DFT results

cobalt (space group P63/mmc), unsupported 1.84-nm-thick nanosheet with (11-20) faces, made, conduction along [0001] at 300 K, 15 atomic planes thick
functional: PBEsol
remark: not checked against measurements; a lower magnetic state may have been missed
ballistic-limit G/W: 24.9 G₀/nm
specific ballistic conductance G_b/A: 1.05 ×10¹⁵ S/m²
specific ballistic conductance (G/A) divided by its bulk value: 0.756
conductivity normalised by its bulk value at the same constant τ: 0.732
percentage of ballistic conductance carried by majority-spin electrons: 38 %

tungsten carbide (space group P-6m2), unsupported 0.71-nm-thick nanosheet with (0001) faces, made, thickness 5 atomic layers, two W-terminated surfaces, plus an ordered top-side F adlayer, areal density 6.8 at./nm², T = 300 K, I ∥ [1-100]
functional: r2SCAN
remark: not checked against measurements
ballistic conductance per unit width at E − E_F = -0.2 eV: 4.30 G₀/nm
ballistic conductance per unit width at E − E_F = -0.1 eV: 4.45 G₀/nm
ballistic conductance per unit width at E − E_F = +0.1 eV: 5.16 G₀/nm
ballistic conductance per unit width at E − E_F = +0.2 eV: 4.19 G₀/nm

molybdenum disilicide (space group I4/mmm), unsupported 1.13-nm-thick nanosheet with (110) faces, made, thickness: 5 atomic layers, top-side adsorbate: ordered Cl at 5.6 atoms/nm², temperature: 300 K, transport direction: [1-1-1]
functional: r2SCAN
remark: not checked against measurements
ballistic-limit G/W: 5.50 G₀/nm
specific ballistic conductance G_b/A: 0.376 ×10¹⁵ S/m²
specific ballistic conductance (G/A) divided by its bulk value: 2.78
conductivity normalised by its bulk value at the same constant τ: 1.70
G_bal/G_bal,clean along the same crystal direction: 1.20

Al3Hf (space group I4/mmm), unsupported 1.17-nm-thick nanosheet with (112) faces, made, TiAl3-type structure, 5 atomic layers, 300 K, conduction along [11-1]
functional: PBEsol on rescaled r²SCAN geometries
remark: not checked against measurements
ballistic conductance per unit width at E − E_F = -0.2 eV: 5.80 G₀/nm
ballistic conductance per unit width at E − E_F = -0.1 eV: 5.65 G₀/nm
ballistic conductance per unit width at E − E_F = +0.1 eV: 7.10 G₀/nm
ballistic conductance per unit width at E − E_F = +0.2 eV: 6.75 G₀/nm

Al3Zr (space group I4/mmm), free-standing 5.38 nm thick (001) film, D023 structure, 37 atomic layers, both faces Al-terminated and cut 2.14 Å above the next Al/Zr layer, 300 K, current along [110]
functional: r2SCAN
remark: not checked against measurements
ballistic-limit G/W: 29.8 G₀/nm
specific ballistic conductance G_b/A: 0.429 ×10¹⁵ S/m²
specific ballistic conductance (G/A) divided by its bulk value: 0.999
conductivity normalised by its bulk value at the same constant τ: 0.935

hafnium nitride (space group Fm-3m), unsupported 1.8-nm-thick nanosheet with (100) faces, made, conduction along [001] at 300 K, 8 atomic planes thick
functional: r2SCAN
remark: not checked against measurements
ballistic conductance per unit width at E − E_F = -0.2 eV: 20.9 G₀/nm
ballistic conductance per unit width at E − E_F = -0.1 eV: 20.9 G₀/nm
ballistic conductance per unit width at E − E_F = +0.1 eV: 20.8 G₀/nm
ballistic conductance per unit width at E − E_F = +0.2 eV: 21.3 G₀/nm

molybdenum phosphide (space group P-6m2), unsupported 3.02-nm-thick nanosheet with (0001) faces, made, thickness 19 atomic layers, two Mo-terminated surfaces, plus an ordered top-side H adlayer, areal density 5.5 at./nm², T = 300 K, I ∥ [11-20]
functional: RPBE on rescaled r²SCAN geometries
remark: not checked against measurements
ballistic conductance per unit width at E − E_F = -0.2 eV: 20.7 G₀/nm
ballistic conductance per unit width at E − E_F = -0.1 eV: 20.7 G₀/nm
ballistic conductance per unit width at E − E_F = +0.1 eV: 19.8 G₀/nm
ballistic conductance per unit width at E − E_F = +0.2 eV: 18.9 G₀/nm

Pt2Al3 (space group P-3m1), unsupported 0.21-nm-thick nanosheet with (01-12) faces, made, conduction along [2-1-10] at 300 K, 3 atomic planes thick
functional: PBEsol + non-self-consistent spin-orbit coupling on rescaled r²SCAN geometries
remark: not checked against measurements; very sensitive to the Fermi level
ballistic-limit G/W: 1.72 G₀/nm
specific ballistic conductance G_b/A: 0.631 ×10¹⁵ S/m²
specific ballistic conductance (G/A) divided by its bulk value: 1.32
conductivity normalised by its bulk value at the same constant τ: 1.68

cobalt monosilicide (space group P213), unsupported 0.76-nm-thick nanosheet with (111) faces, made, 12 atomic layers, inequivalent faces, top face Co-terminated and cut 0.71 Å above the next Si layer, ordered O overlayer of 3 atoms/nm² on the top face, T = 300 K, transport along [1-21]
functional: r2SCAN
remark: not checked against measurements; magnetic here, unlike the bulk, perhaps spuriously; functionals differ widely on its moments; very sensitive to the Fermi level
ballistic conductance per unit width at E − E_F = -0.2 eV: 1.57 G₀/nm
ballistic conductance per unit width at E − E_F = -0.1 eV: 1.80 G₀/nm
ballistic conductance per unit width at E − E_F = +0.1 eV: 1.09 G₀/nm
ballistic conductance per unit width at E − E_F = +0.2 eV: 1.65 G₀/nm

ruthenium monosilicide (space group Pm-3m), unsupported 1.44-nm-thick nanosheet with (110) faces, made, conduction along [1-10] at 300 K, 7 atomic planes thick
functional: PBEsol on rescaled r²SCAN geometries
remark: not checked against measurements
ballistic conductance per unit width at E − E_F = -0.2 eV: 10.6 G₀/nm
ballistic conductance per unit width at E − E_F = -0.1 eV: 9.59 G₀/nm
ballistic conductance per unit width at E − E_F = +0.1 eV: 7.99 G₀/nm
ballistic conductance per unit width at E − E_F = +0.2 eV: 7.58 G₀/nm

ditantalum nitride (space group P-3m1), unsupported 1.24-nm-thick nanosheet with (10-10) faces, made, 14-layer slab, Ta-terminated on both sides, outermost Ta–Ta interlayer spacing 0.89 Å before relaxation, transport along [0001] at 300 K
functional: r2SCAN
remark: not checked against measurements; magnetic here, unlike the bulk, perhaps spuriously; functionals differ widely on its moments
ballistic-limit G/W: 10.0 G₀/nm
specific ballistic conductance G_b/A: 0.623 ×10¹⁵ S/m²
specific ballistic conductance (G/A) divided by its bulk value: 0.674
conductivity normalised by its bulk value at the same constant τ: 0.363
percentage of ballistic conductance carried by majority-spin electrons: 48 %

osmium monosilicide (space group Pm-3m), unsupported 1.78-nm-thick nanosheet with (111) faces, made, 21-atomic-layer slab, Si termination on both surfaces, 300 K, current ∥ [10-1]
functional: RPBE on rescaled r²SCAN geometries
remark: not checked against measurements
ballistic conductance per unit width at E − E_F = -0.2 eV: 13.4 G₀/nm
ballistic conductance per unit width at E − E_F = -0.1 eV: 13.0 G₀/nm
ballistic conductance per unit width at E − E_F = +0.1 eV: 9.19 G₀/nm
ballistic conductance per unit width at E − E_F = +0.2 eV: 8.41 G₀/nm